Simulation summary

[GFN1-xTB (tight binding)] TiMo3S4Se4 (Pmm2) (remark: doubtful: the cell isn't fully relaxed): density of states within about 0.4 eV of the Fermi level = 0.362 states/eV per atom
[rev-vdW-DF2] Ga₄LiY (P6̄m2, no. 187): density of states within about 0.4 eV of the Fermi level = 0.119 states/eV per atom